Simulation summary

formula & space group & functional & result \\
\hline
monoclinic Ce2Cl4S & C2/c & r²SCAN+U & net magnetic moment 0.29 μB per atom \\
tetragonal IrNi & P4/mmm & DFT (r2SCAN) & states at the Fermi level 0.86 per eV per atom \\
Au2CuSi & Imm2 & DFT (r2SCAN) & colour CIELAB (L*) 83; colour CIELAB (a*) -1; colour CIELAB (b*) 2; colour CIELAB (C*) 2 \\
rhombohedral AmNp3O8 & R-3m & DFT (r2SCAN) & states at Fermi level with spin-orbit coupling 0.67 per eV per atom \\